Calculated properties

Within r²SCAN+rVV10, GaAl$_{4}$P$_{2}$As$_{3}$ [I$\bar{4}$m2, #119] is found to have a calculated energy band gap of 1.75 eV.
Within TASK, Ba$_{2}$GaNbO$_{6}$ [Fm$\bar{3}$m, #225] (under biaxial strain of +3% in the (111) plane) is found to have a calculated energy band gap of 3.93 eV.